DFT results

| formula | symmetry | method | result |
|---|---|---|---|
| SrSbAs | P3m1 | PBEsol | density of states within about 0.2 eV of the Fermi energy 0.221 states/eV per atom; orientationally averaged unscreened plasma frequency 2.856 eV; basal-plane Drude plasma energy ħω_p 3.426 eV; orientation-averaged ρλ product 50.31 10⁻¹⁶ Ω m²; (ρλ)_ab 35.71 10⁻¹⁶ Ω m² |
| CaRbCsBr₄ | I4mm | PET-MAD-S 1.6 (machine-learned potential) | lowest zone-centre optic mode frequency (negative when imaginary) 14.27 cm⁻¹ |